## AlN(0001) surface with OH on 75 % of the outermost Al atoms and H2O on the remaining 25 %, recoil ejection of N from the surface, 1.00 nm² slab at 0 K, N launched at 16.32 eV along the outward normal from 2.87 Å below the top atom, 4 bonds to substrate Al, single run
r²SCAN molecular dynamics results
atomic-sphere magnetic moment of the N at t = 3.66 fs: 0.00 μ_B
atomic-sphere magnetic moment of the N at t = 7.65 fs: 0.00 μ_B
atomic-sphere magnetic moment of the N at t = 11.51 fs: 0.00 μ_B
atomic-sphere magnetic moment of the N at t = 17.58 fs: 0.90 μ_B
atomic-sphere magnetic moment of the N at t = 25.24 fs: 1.17 μ_B
atomic-sphere magnetic moment of the N at t = 33.28 fs: 1.41 μ_B